Computed values

compound  case  functional  remark  O 1s XPS binding energy shift (initial-state approximation) referenced to the mean of all O sites in the defect-free film [eV]  O 1s binding energy shift without final-state effects, relative to the same atom in the absence of the defect [eV]
low-density a-InGaZnO4 model with ρ = 4.75 g·cm⁻³  O atom (bonded to 1 In and 2 Ga; 2.14 Å from the defect) at interstitial H (charge +1; as a hydroxyl; nearest metals Zn at 2.4 Å, In at 2.5 Å, Zn at 2.6 Å, Ga at 3.3 Å and Ga at 3.7 Å)  r2SCAN  not checked against measurements; a learned potential made the glass; without the cell's charged background, about 0.2 eV higher per unit of positive charge; with the core hole its sign may differ  -0.13  0.22